Calculated properties

Q: What does DFT (r2SCAN) give for the Ag_{Ca} defect in cubic pyrochlore calcium pyrotantalate (1-in-8 replacement)?
A: The unit-cell edge length a is 10.43 angstrom, the average of the 2 shortest interatomic distances from the doping site is 2.108 angstrom and the volume change per atom is -0.104 %.

Q: What does DFT (r2SCAN) give for the Si_{Ga} defect in a sheet of ordered In0.5Ga0.5S0.5Se0.5 (1-in-9 replacement)?
A: The unit-cell edge length a is 3.838 angstrom, the separation of the outermost nuclei along the surface normal is 5.007 angstrom, the average of the 4 shortest interatomic distances from the doping site is 2.323 angstrom and the change in the in-plane area per atom is 1.311 %.

Task: estimate the hybrid DFT (HSE06) result for rhombohedral KInI3 (space group R3).
Answer: unit-cell edge length a 8.537 angstrom, c-axis lattice parameter 21.78 angstrom, theoretical density 3.875 g/cm³, average nearest-neighbor distance 3.109 angstrom and average distance from I to its 4 nearest neighbors 3.400 angstrom

Q: What does DFT (r2SCAN) give for trigonal ordered Ga0.75Al0.25P0.5Sb0.5 (space group P3m1)?
A: The unit-cell edge length a is 4.091 angstrom and the c-axis lattice parameter is 13.55 angstrom.

Q: What does DFT (r2SCAN) give for Ba4CaZn (space group P4/mmm)?
A: The unit-cell edge length a is 4.198 angstrom, the c-axis lattice parameter is 17.30 angstrom, the theoretical density is 3.566 g/cm³, the average nearest-neighbor distance is 3.859 angstrom and the average distance from Ba to its 5 nearest neighbors is 3.894 angstrom.

Q: What does DFT (r2SCAN) give for the Mg_{P} defect in orthorhombic silver thiophosphate (Ag3PS4) (space group Pmn2_1) (1-in-4 replacement)?
A: The unit-cell edge length a is 7.706 angstrom, the lattice parameter b is 6.787 angstrom, the c-axis lattice parameter is 6.667 angstrom, the average of the 4 shortest interatomic distances from the doping site is 2.404 angstrom and the volume change per atom is 1.520 %.

Q: What does DFT (r2SCAN) give for the Ga_{Be} defect in trigonal ordered Na0.5Li0.5BeP (space group P-3m1) (1-in-8 replacement)?
A: The unit-cell edge length a is 3.681 angstrom, the c-axis lattice parameter is 8.129 angstrom, the average of the 3 shortest interatomic distances from the doping site is 2.306 angstrom and the volume change per atom is 2.493 %.

Q: What does hybrid DFT (HSE06) give for monoclinic Ga4Al3N7 (space group Cm)?
A: The unit-cell edge length a is 13.67 angstrom, the lattice parameter b is 3.142 angstrom, the c-axis lattice parameter is 7.690 angstrom and the angle between the a and c axes of the conventional cell is 111.9 deg.

Q: What does DFT (PBEsol) give for the Cd_{Cu} defect in orthorhombic CsUCuS3 (space group Cmcm) (Cd doping level: 16.7%)?
A: The unit-cell edge length a is 3.939 angstrom, the lattice parameter b is 15.22 angstrom, the c-axis lattice parameter is 10.19 angstrom, the average of the 4 shortest interatomic distances from the doping site is 2.501 angstrom and the volume change per atom is 1.755 %.

Q: What does DFT (r2SCAN) give for rhombohedral Y8CTe3S3 (space group R-3m)?
A: The unit-cell edge length a is 7.982 angstrom and the c-axis lattice parameter is 20.99 angstrom.

Q: What does DFT (r2SCAN) give for hexagonal Co6BGe2 (space group P-62m)?
A: The unit-cell edge length a is 6.325 angstrom and the c-axis lattice parameter is 2.765 angstrom.

Task: estimate the hybrid DFT (HSE06) result for the P_{O} defect (next to 2 Ca and 4 Sr) in orthorhombic ordered Sr0.75Ca0.25O (space group Cmmm) (1-in-16 replacement).
Answer: unit-cell edge length a 7.295 angstrom, lattice parameter b 10.26 angstrom, c-axis lattice parameter 3.641 angstrom, average of the 6 shortest interatomic distances from the doping site 2.781 angstrom and volume change per atom 4.490 %

Q: What does DFT (r2SCAN) give for tetragonal MoCo2Al (space group P4/mmm)?
A: The unit-cell edge length a is 2.698 angstrom, the c-axis lattice parameter is 6.563 angstrom, the theoretical density is 8.371 g/cm³, the average nearest-neighbor distance is 2.474 angstrom and the shortest interatomic contact is 2.430 angstrom.

Task: estimate the DFT (r2SCAN) result for the As_{Te} defect (site 4 of 4) in rhombohedral Cd5ZnTe6 (space group R3) (1-in-12 replacement).
Answer: unit-cell edge length a 7.853 angstrom, c-axis lattice parameter 22.52 angstrom, average of the 4 shortest interatomic distances from the doping site 2.590 angstrom and volume change per atom -1.910 %

Task: estimate the DFT (r2SCAN) result for Sn substituting for As (site 1 of 5) in Ga3Al4P2As5 (space group R3m) (1 in 15).
Answer: unit-cell edge length a 3.978 angstrom, c-axis lattice parameter 68.64 angstrom, average of the 4 shortest interatomic distances from the doping site 2.572 angstrom and volume change per atom 1.236 %

Q: What does DFT (r2SCAN) give for the P_{S} defect in tetragonal NiRh2S4 (space group I4_1/amd) (1-in-16 replacement)?
A: The unit-cell edge length a is 6.827 angstrom, the c-axis lattice parameter is 9.663 angstrom, the average of the 4 shortest interatomic distances from the doping site is 2.268 angstrom and the volume change per atom is -0.277 %.

Q: What does DFT (r2SCAN) give for monoclinic TaNb6C3N4 (space group Cm)?
A: The unit-cell edge length a is 7.714 angstrom, the lattice parameter b is 2.996 angstrom and the c-axis lattice parameter is 13.49 angstrom.

Q: What does DFT (r2SCAN) give for the As_{Al} defect (next to 6 Al and 8 Ru) in tetragonal Ru2Al3 (space group I4/mmm) (As doping level: 16.7%)?
A: The unit-cell edge length a is 3.077 angstrom, the c-axis lattice parameter is 14.37 angstrom, the average of the 14 shortest interatomic distances from the doping site is 2.792 angstrom and the volume change per atom is 0.650 %.

Q: What does DFT (r2SCAN) give for rhombohedral Pb2Cd2SnS5 (space group R-3m)?
A: The unit-cell edge length a is 4.045 angstrom and the c-axis lattice parameter is 49.80 angstrom.

Task: estimate the DFT (r2SCAN) result for rhombohedral LiGaMn2O6 (space group R3).
Answer: unit-cell edge length a 4.892 angstrom and c-axis lattice parameter 13.15 angstrom

Task: estimate the DFT (r2SCAN) result for the C_{P} defect (site 1 of 3) in monoclinic In7N3P3As (space group Cm) (1-in-6 replacement).
Answer: unit-cell edge length a 12.92 angstrom, lattice parameter b 3.802 angstrom, c-axis lattice parameter 11.73 angstrom, average of the 4 shortest interatomic distances from the doping site 2.219 angstrom and volume change per atom -3.194 %

Task: estimate the DFT (r2SCAN) result for the Ni_{Al} defect in 211 MAX phase Nb2AlC (1-in-8 replacement).
Answer: unit-cell edge length a 3.106 angstrom, c-axis lattice parameter 13.86 angstrom, average of the 12 shortest interatomic distances from the doping site 2.970 angstrom and volume change per atom -0.420 %

Q: What does hybrid DFT (HSE06) give for As substituting for O (site 6 of 6) in Sr4Hf3ZrO12 (space group P-1) (1 in 24)?
A: The unit-cell edge length a is 5.786 angstrom, the lattice parameter b is 5.787 angstrom, the c-axis lattice parameter is 8.527 angstrom, the average of the 2 shortest interatomic distances from the doping site is 2.525 angstrom and the volume change per atom is 4.331 %.

Q: What does DFT (PBEsol) give for trigonal Ba2Zn6Sn3 (space group P31m)?
A: The unit-cell edge length a is 8.149 angstrom and the c-axis lattice parameter is 4.527 angstrom.

Task: estimate the DFT (r2SCAN) result for monoclinic SrCaMgPSb (space group Cc).
Answer: unit-cell edge length a 4.425 angstrom, lattice parameter b 16.86 angstrom and c-axis lattice parameter 7.704 angstrom

Q: What does DFT (PBEsol) give for rhombohedral Y2Fe3Al (space group R-3m)?
A: The unit-cell edge length a is 5.129 angstrom and the c-axis lattice parameter is 12.62 angstrom.

Q: What does DFT (r2SCAN) give for monoclinic Ga4N2PAs (space group Pm)?
A: The unit-cell edge length a is 5.916 angstrom, the lattice parameter b is 3.539 angstrom and the c-axis lattice parameter is 6.165 angstrom.

Task: estimate the DFT (r2SCAN) result for rock salt lead sulfide.
Answer: unit-cell edge length a 5.975 angstrom
When PbS (Fm-3m) is measured, a = 5.936 Å (cubic, 299 K).

Task: estimate the DFT (r2SCAN) result for In substituting for Sn in PdAgSn4 (space group P4/mmm) (1 in 16).
Answer: unit-cell edge length a 4.647 angstrom, c-axis lattice parameter 6.655 angstrom, average of the 10 shortest interatomic distances from the doping site 3.109 angstrom and volume change per atom -0.553 %

Task: estimate the DFT (r2SCAN) result for the Sc_{Y} defect (site 1 of 3) in B-type yttrium oxide (1-in-18 replacement).
Answer: unit-cell edge length a 13.93 angstrom, lattice parameter b 3.477 angstrom, c-axis lattice parameter 8.583 angstrom and volume change per atom -0.931 %

Task: estimate the r2SCAN+rVV10 result for the W_{Nb} defect (site 1 of 2) in hexagonal niobium diselenide (NbSe2) (space group P6_3/mmc) (W doping level: 25%).
Answer: unit-cell edge length a 3.444 angstrom, c-axis lattice parameter 25.10 angstrom, average of the 6 shortest interatomic distances from the doping site 2.558 angstrom and volume change per atom -1.879 %

Task: estimate the DFT (r2SCAN) result for MgAg2SiS4 (space group I-42m).
Answer: unit-cell edge length a 5.468 angstrom and c-axis lattice parameter 11.61 angstrom